Computed values

| compound | space group | case | theory | remark | result | experiment |
|---|---|---|---|---|---|---|
| indium monosulfide (InS) | P6₃/mmc | - | PBE+D3(BJ) | - | E_f -0.59 eV/atom | InS (Pnnm): formation enthalpy = -138.1 kJ/mol, or -0.7157 eV/atom (298.15 K) |
| Bi3 Sb5 | R3m | - | DFT-PBEsol | without LO-TO splitting | highest phonon wavenumber at q = 0 (without LO–TO splitting) 138 1/cm | - |
| NbNiAl2 | I-4m2 | +1% uniaxial strain along [100] | WC | - | density of states within about 0.2 eV of the Fermi energy 0.866 states/eV per atom; average electron speed at the Fermi level 2.865 10⁵ m/s | - |
| In2SeS | - | sheet | PBE0@PBE | - | CBM depth below vacuum 3.73 eV | - |
| Pb4SSe2Te | R3m | -0.5% biaxial strain in the (0001) plane | DFT-PBE | - | calculated minimum direct energy gap 0.546 eV | - |
| Ru2 Ta1 Ti1 | P4/mmm | -1% [001] uniaxial strain | PET-OMat-S (machine-learned potential) | - | V/N 15.2 Å3/atom | - |
| Co1 Ni2 Pd1 Si8 | Cm | under biaxial strain of -0.8% in the (010) plane | DFT (r2SCAN) | - | cell parameter a 12.68 Å; lattice constant b 3.852 Å; c 6.644 Å; crystallographic density Dx 5.264 g cm⁻³; ⟨dNN⟩ 2.308 Å; shortest center-to-vertex distance in the Si coordination polyhedron 2.278 Å | - |
| L12 NiPt₃ | - | - | DFT (r2SCAN) | doubtful | V/N 14.3 Å3/atom | - |
| Bi1 Sc5 Se2 Te7 | - | freestanding sheet | hybrid DFT (HSE06) | doubtful | CBM depth below vacuum 4.56 eV | - |
| C2 Si1 W1 | P3m1 | under biaxial strain of -2% in the (0001) plane | SevenNet-0 (machine-learned potential) | - | energy relative to the unstrained structure 8.491 meV/atom; average in-plane stress (σxx + σyy)/2 (tensile > 0) -6.251 GPa | - |
| Sb5 Sn1 | R32 | - | DFT-PBE | doubtful: it includes the strain energy of another functional's geometry | E_f 0.23 eV/atom | - |
| K2OsBr6 | Fm-3m | - | DFT-PBEsol | - | density of states within about 0.2 eV of the Fermi energy 0.524 states/eV per atom; spin polarization around the Fermi energy -95.26 %; largest on-site spin moment 1.393 Bohr magnetons | - |
| hafnium silicate (HfSiO₄) | Cmmm | - | DFT-PBE | - | hole effective mass (harmonic mean over directions) 1.744 m0 | - |
| Mg2SnGeO6 | Cm | - | DFT-PBEsol | - | cell parameter a 12.80 Å; lattice constant b 3.148 Å; c 5.994 Å; crystallographic density Dx 4.718 g cm⁻³; ⟨dNN⟩ 1.872 Å; angle between the a and c axes of the conventional cell 101.8 degrees | - |
| ZrCl4 | P2/c | -1% uniaxial strain along [100] | r2SCAN+rVV10 | doubtful | CBM effective mass 3.24 m0 | - |
| rhombohedral potassium niobate | - | P = 4 GPa | DFT-PBEsol | - | static dielectric constant 67.1 | KNbO3 (perovskite, Amm2) at ambient pressure: static permittivity = 700 (298 K) |
| Hf2Nb2CN3 | Pm | - | PET-OMat-S (machine-learned potential) | - | bulk modulus B0 255 GPa | - |
| aluminum nitride (AlN) | - | -0.5% [0001] uniaxial strain | HSE06@PBE | - | calculated minimum direct energy gap 5.533 eV | unstrained AlN (wurtzite, P63mc): band gap = 6.28 eV (300 K) |
| La1 O6 Ti2 Y1 | P4/mmm | - | DFT-PBEsol | - | crystallographic density Dx 5.991 g cm⁻³; ⟨dNN⟩ 2.095 Å; cell parameter a 5.484 Å; c 3.867 Å; average nearest-neighbor distance at the 6-coordinate Ti site 1.937 Å | - |
| Cr2 F9 Rb3 | P6₃/mmc | - | DFT (r2SCAN) | - | largest on-site spin moment 2.840 Bohr magnetons | - |
| Cu2CdPb | Fm-3m | - | DFT (LDA) | - | density of states within about 0.2 eV of the Fermi energy 0.306 states/eV per atom; average electron speed at the Fermi level 11.22 10⁵ m/s | - |
| Li3 Pt1 Sn4 | P2/m | - | PET-OMAD-S (machine-learned potential) | doubtful: it relaxed to a cell whose proportions differ from the given one's by over 8% | V/N 20.6 Å3/atom | - |
| Br1 F1 N2 Ti2 | Pmm2 | - | PBE+D3(BJ) | - | lowest zone-center optical phonon frequency (negative if imaginary) -132.4 1/cm | - |
| Pt3 Ru1 Si4 Zr4 | Pm | - | DFT-PBE | - | shortest center-to-vertex distance in the Ru coordination polyhedron 2.424 Å; maximum first-shell bond length around ruthenium 2.491 Å | - |
| TiVGe4 | F222 | +3% uniaxial strain along [010] | PET-OMat-S (machine-learned potential) | - | energy relative to the unstrained structure 7.951 meV/atom; applied uniaxial stress (σ > 0 for tension) 5.264 GPa | - |
| Ag2 Pb1 Te3 | Cc | - | MACE-MPA-0 (machine-learned potential) | - | V/N 35.3 Å3/atom | - |
| B1 Bi1 In1 Pd6 | P6̄ | - | DFT (r2SCAN) | - | E_f -0.29 eV/atom | - |
| Heusler MnCo₂Ga | Fm3̄m | - | PET-OMat-S (machine-learned potential) | - | bulk modulus B0 198 GPa | - |
| Cr3 Li4 O16 V5 | Cm | - | PBE+U | - | cell parameter a 10.10 Å; lattice constant b 5.971 Å; c 9.556 Å; angle between the a and c axes of the conventional cell 91.00 degrees | - |
| ordered Sn₀.₅Ge₀.₅Se | R3̄m | under biaxial strain of -1% in the (0001) plane | PBEsol+SOC | - | V/N 23.6 Å3/atom | - |
| Co1 Cu4 | P1̄ | - | DFT-PBE | doubtful: it includes the strain energy of another functional's geometry | E_f 0.15 eV/atom | - |
| B3 N2 P1 | P3m1 | - | PET-OMat-S (machine-learned potential) | - | isotropic shear modulus μ (Hill approximation) 178.8 GPa; modulus of elasticity (Hill average) 431.5 GPa; elastic modulus C11 420.8 GPa; elastic modulus C12 128.0 GPa; elastic modulus C13 125.2 GPa; elastic modulus C33 648.9 GPa | - |